DFT results

Calculations on the point defect Bᵢ in 1T-hafnium(IV) sulfide in P3̄m1, No. 164 with HSE06 + a hydrogenic model with r2SCAN's band mass (remark: a lower state may be missing; this method missed its lab check) yield a (+2/+1) double donor level above the valence band of 1.74 eV, a (+2/+1) double donor level below the conduction band of 0.10 eV, a (+1/0) donor level above the valence band of 1.81 eV and a (+1/0) donor level below the conduction band of 0.02 eV.

Calculations on H_i in a-In-Ga-Zn-O (In:Ga:Zn = 4:2:3) (charge -1, H bonded to an O whose In neighbours lie at 2.14 and 2.22 Å, next O at 2.12 Å from the H) with r²SCAN (remark: a learned potential made the glass; this method's wavenumbers just missed their lab check) yield an O-H stretching frequency in the harmonic approximation of 3598 cm⁻¹, an O–H distance of 0.974 Å and a Bader charge of H of 0.60 e.

With ωB97M-V//ωB97X-D3(BJ), we obtain for electron-induced dipolar dissociation (DD) of an isolated NO molecule into N⁺ and O⁻ (remark: not checked against measurements) a 0 K thermochemical limit for the reaction of 19.62 eV.

With PBEsol, we obtain for the band of the bend of OH bonded to Hf and three Mg (the lower in wavenumber of 2 such; one mode per cell) at the reacting site after the step O-H* + HfCl4 → O-HfCl3* + HCl on hydroxylated MgO(111), with 13.1 bridging OH per nm² (0.9 nm² cell) (remark: such values missed their lab check in r2SCAN+rVV10; the product may have lower forms) a vibrational frequency in the harmonic approximation of 795 cm⁻¹.

Calculations on splitting of RhH(CO)₂* into co-products RhH(CO)* and CO* on the (111) face of rhodium with RPBE//rev-vdW-DF2 (remark: this method puts whole depositions too far uphill) yield a reaction energy with each species adsorbed separately of 0.05 eV.

With rev-vdW-DF2, we obtain for SiH₃SiH₂* dissociation into SiH₃* and SiH₂* on the Co/Si-terminated CoSi(100) surface (remark: this method missed its lab check; the saddle has no imaginary mode on a rigid slab) an activation energy from the adsorbed reactant of 0.36 eV.

Calculations on a surface O atom (bonded to 2 Hf, and to Zr of the adsorbate; level with the adsorbate-free surface's top heavy atom) beside intact adsorbed ZrCl4 on bare monoclinic-phase HfO₂ (1̄11) substrate (surface coverage 0.76 nm⁻²) with PBEsol ΔSCF on r2SCAN+rVV10 geometries (remark: its lab check passed, but had no case like this; partly dissociated, with a bond stretched by over 18%) yield an O 1s binding energy (referenced to the vacuum level of the adsorbate-free surface, calibrated to one measured line) of 535.76 eV and an O 1s binding energy shift relative to the substrate peak of 0.11 eV.

With rev-vdW-DF2, we obtain for the reaction 31 Ni(CH2CHCH2)Cp(g) + 6 Si2Cl6(g) + 18 H2(g) → Ni31Si12(s) + 31 CpH(g) + 31 CH2CCH2(g) + 36 HCl(g) (remark: this method missed its lab check, putting depositions too far uphill) a reaction energy (electronic) of 33.12 eV, a free energy of reaction, ΔGr, at 200 °C and a partial pressure of 1 bar for each gas of -3.23 eV, a free energy of reaction, ΔGr, at 300 °C and a partial pressure of 1 bar for each gas of -10.21 eV and a free energy of reaction, ΔGr, at 400 °C and a partial pressure of 1 bar for each gas of -17.01 eV.